Calculated properties

| Compound | Space group | System | Functional | Remark | Result | measured |
|---|---|---|---|---|---|---|
| AuAsO₃ | No. 12 | - | DFT (r2SCAN) | - | unit cell dimension a 4.976 Å; lattice parameter b 8.407 Å; cell parameter along the c axis 6.325 Å; theoretical density 8.292 g cm⁻³; mean nearest-neighbour distance 1.884 Å; angle between the a and c axes of the conventional cell 104.5 degrees | - |
| Cr₂Ag₂SbS₆ | No. 12 | vanadium on the Cr site, 1 out of 6 | DFT (r2SCAN) | - | unit cell dimension a 6.329 Å; lattice parameter b 10.83 Å; cell parameter along the c axis 7.505 Å; ⟨d⟩ from the doped site to its 6 NNs 2.433 Å; per-atom volume change ΔV/V0 -0.090 % | - |
| KGa₃ | No. 22 | Sn on the Ga site (5-fold site), 1 out of 18 | DFT (r2SCAN) | - | unit cell dimension a 8.775 Å; lattice parameter b 8.961 Å; cell parameter along the c axis 14.86 Å; ⟨d⟩ from the doped site to its 5 NNs 2.773 Å; per-atom volume change ΔV/V0 2.119 % | - |
| La4As3Se | P2/c | - | DFT (r2SCAN) | - | unit cell dimension a 7.565 Å; lattice parameter b 8.736 Å; cell parameter along the c axis 7.563 Å | - |
| Sn3O4 | P21/c | Cd substituting for Sn (6-fold site), 1 in 12 | r2SCAN+rVV10 | - | unit cell dimension a 7.898 Å; lattice parameter b 4.717 Å; cell parameter along the c axis 5.958 Å; ⟨d⟩ from the doped site to its 6 NNs 2.267 Å; per-atom volume change ΔV/V0 -2.153 % | - |
| Pb₇S₃Se₄ | No. 8 | As on the Se site (site 1 of 4), 1 out of 12 | DFT (r2SCAN) | - | unit cell dimension a 7.448 Å; lattice parameter b 4.271 Å; cell parameter along the c axis 24.82 Å; ⟨d⟩ from the doped site to its 6 NNs 2.969 Å; per-atom volume change ΔV/V0 -0.618 % | - |
| CdSn₂I₆ | No. 12 | - | rVV10 | - | unit cell dimension a 15.92 Å; lattice parameter b 4.450 Å; cell parameter along the c axis 10.39 Å | - |
| Pd₂Se₃ | No. 63 | - | HSE06+D3 | - | unit cell dimension a 6.081 Å; lattice parameter b 12.77 Å; cell parameter along the c axis 5.868 Å; theoretical density 6.557 g cm⁻³; mean nearest-neighbour distance 2.412 Å; average layer-to-layer distance 6.384 Å | - |
| 2H-NbS₂ | No. 194 | P on the S site, 6.25% P substitution | r2SCAN+D3(BJ) | - | unit cell dimension a 3.379 Å; cell parameter along the c axis 11.76 Å; ⟨d⟩ from the doped site to its 3 NNs 2.407 Å; per-atom volume change ΔV/V0 1.144 % | - |
| Cs₂TaSI₅ | No. 107 | Br on the S site, 1 out of 4 | DFT (r2SCAN) | - | unit cell dimension a 8.169 Å; cell parameter along the c axis 11.63 Å; average distance from the impurity site to its closest neighbour 2.546 Å; per-atom volume change ΔV/V0 0.384 % | - |
| Sn₆Ge₃Si₅ | No. 8 | Al on the Sn site (site 3 of 6), 1 out of 18 | DFT (r2SCAN) | - | unit cell dimension a 7.272 Å; lattice parameter b 4.198 Å; cell parameter along the c axis 24.42 Å; ⟨d⟩ from the doped site to its 4 NNs 2.621 Å; per-atom volume change ΔV/V0 -1.102 % | - |
| Pb₂Sn₂S₃Se | No. 99 | - | hybrid DFT (HSE06) | - | unit cell dimension a 4.203 Å; cell parameter along the c axis 12.08 Å; theoretical density 6.437 g cm⁻³; mean nearest-neighbour distance 2.785 Å; shortest interatomic distance 2.701 Å | - |
| HfGe₂ | No. 153 | Ta on the Hf site, 1 out of 9 | DFT (r2SCAN) | - | unit cell dimension a 5.083 Å; cell parameter along the c axis 6.985 Å; ⟨d⟩ from the doped site to its 10 NNs 2.831 Å; per-atom volume change ΔV/V0 -1.129 % | - |
| Zr₅Pb₃P | No. 193 | S on the P site, 1 out of 4 | DFT (r2SCAN) | - | unit cell dimension a 8.675 Å; cell parameter along the c axis 6.057 Å; ⟨d⟩ from the doped site to its 6 NNs 2.629 Å; per-atom volume change ΔV/V0 -0.089 % | - |
| Hf₄Ti₃CN₆ | No. 160 | Sn on the Ti site (site 1 of 3), 8.33% Sn substitution | DFT (r2SCAN) | - | unit cell dimension a 3.164 Å; cell parameter along the c axis 53.34 Å; ⟨d⟩ from the doped site to its 6 NNs 2.200 Å; per-atom volume change ΔV/V0 1.205 % | - |
| MgCo₆Zn₆ | No. 12 | Rh on the Co site (site 1 of 2), 1 out of 12 | DFT (PBEsol) | - | unit cell dimension a 9.601 Å; lattice parameter b 8.440 Å; cell parameter along the c axis 4.802 Å; ⟨d⟩ from the doped site to its 10 NNs 2.541 Å; per-atom volume change ΔV/V0 1.519 % | - |
| Ti₃O₄ | No. 139 | S on the O site (4-fold site), 1 out of 20 | DFT (r2SCAN) | - | unit cell dimension a 4.154 Å; cell parameter along the c axis 8.341 Å; ⟨d⟩ from the doped site to its 4 NNs 2.290 Å; per-atom volume change ΔV/V0 3.740 % | - |
| D022 NbPd₃ | - | W on the Nb site, 1 out of 9 | DFT (PBEsol) | - | unit cell dimension a 3.873 Å; cell parameter along the c axis 7.958 Å; ⟨d⟩ from the doped site to its 12 NNs 2.745 Å; per-atom volume change ΔV/V0 -0.341 % | - |
| beta-NaFeO2-type MgSiN₂ | - | Lu on the Mg site, 1 out of 8 | hybrid DFT (HSE06) | - | unit cell dimension a 5.319 Å; lattice parameter b 6.516 Å; cell parameter along the c axis 4.991 Å; ⟨d⟩ from the doped site to its 4 NNs 2.245 Å; per-atom volume change ΔV/V0 2.290 % | - |
| CaYSn₂ | No. 123 | Ge on the Sn site, 1 out of 16 | DFT (r2SCAN) | - | unit cell dimension a 3.504 Å; cell parameter along the c axis 8.811 Å; ⟨d⟩ from the doped site to its 12 NNs 3.344 Å; per-atom volume change ΔV/V0 -0.913 % | - |
| TlCdSbBr6 | P312 | - | hybrid DFT (HSE06) | - | unit cell dimension a 7.243 Å; cell parameter along the c axis 7.395 Å; theoretical density 4.537 g cm⁻³; mean nearest-neighbour distance 2.864 Å; shortest interatomic distance 2.796 Å | - |
| CdP₂ | No. 33 | B on the P site (site 2 of 2), 1 out of 16 | DFT (r2SCAN) | - | unit cell dimension a 9.766 Å; lattice parameter b 5.380 Å; cell parameter along the c axis 5.214 Å; ⟨d⟩ from the doped site to its 2 NNs 1.884 Å; per-atom volume change ΔV/V0 -2.528 % | - |
| CrAu₁₂Ag₃ | No. 123 | - | DFT (PBEsol) | - | unit cell dimension a 4.102 Å; cell parameter along the c axis 15.95 Å | - |
| BiTeO₃I | No. 14 | - | r2SCAN+D3(BJ) | - | unit cell dimension a 9.101 Å; lattice parameter b 7.097 Å; cell parameter along the c axis 8.031 Å; angle between the a and c axes of the conventional cell 104.1 degrees | - |
| double perovskite Ca2FeOsO6 | P21/c | Nb substituting for Os, 1 in 4 | DFT (PBEsol) | doubtful | unit cell dimension a 5.339 Å; lattice parameter b 5.520 Å; cell parameter along the c axis 9.301 Å; ⟨d⟩ from the doped site to its 6 NNs 1.976 Å; per-atom volume change ΔV/V0 0.866 % | - |
| Mg₃MoO₆ | No. 146 | - | DFT (r2SCAN) | - | unit cell dimension a 5.125 Å; cell parameter along the c axis 13.80 Å | - |
| Bi₂OS₂ | No. 12 | - | HSE06+D3 | - | unit cell dimension a 11.00 Å; lattice parameter b 4.110 Å; cell parameter along the c axis 10.59 Å; theoretical density 7.063 g cm⁻³; mean nearest-neighbour distance 2.387 Å; angle between the a and c axes of the conventional cell 101.8 degrees | - |
| MnCo₃Se₄ | No. 215 | - | DFT (PBEsol) | - | unit cell dimension a 5.192 Å | - |
| V3MnIr4 | Cmmm | - | DFT (r2SCAN) | doubtful | unit cell dimension a 7.162 Å; lattice parameter b 7.810 Å; cell parameter along the c axis 3.928 Å | - |
| Mg₃Ir₂ZnSi₂ | No. 156 | Cd on the Mg site (next to 4 Ir, 4 Mg and 3 Si), 1 out of 12 | DFT (r2SCAN) | - | unit cell dimension a 4.135 Å; cell parameter along the c axis 8.692 Å; ⟨d⟩ from the doped site to its 11 NNs 2.862 Å; per-atom volume change ΔV/V0 0.377 % | - |
| Mg₂Zn₆S₇Se | No. 156 | Au on the Zn site (site 3 of 6), 1 out of 18 | DFT (r2SCAN) | - | unit cell dimension a 3.876 Å; cell parameter along the c axis 25.59 Å; ⟨d⟩ from the doped site to its 4 NNs 2.518 Å; per-atom volume change ΔV/V0 0.445 % | - |
| Ag₂ZnSiS₄ | No. 31 | - | hybrid DFT (HSE06) | - | unit cell dimension a 7.384 Å; lattice parameter b 7.069 Å; cell parameter along the c axis 6.464 Å; theoretical density 4.306 g cm⁻³; mean nearest-neighbour distance 2.258 Å; shortest interatomic distance 2.121 Å | Ag2ZnSiS4 (monoclinic, Pc): density 4.366 g/cm³ (calculated from X-ray cell) |